When an O atom (bonded to 1 In, 1 Ga and 1 Zn at 1.86 to 2.10 Å) in amorphous InGaZnO4 of low density (5.24 g/cm³) (defect-free, quenched sample 5) is calculated with r2SCAN (remark: such values missed their lab check; a learned potential made the glass), the ¹⁷O quadrupole coupling constant (C_Q) is 5.76 MHz and the η_Q is 0.49.